| formula | symmetry | theory | E_f [eV per atom] |
|---|---|---|---|
| cesium auride (CsAu) | Pnma, No. 62 | r²SCAN+rVV10 | -0.3 |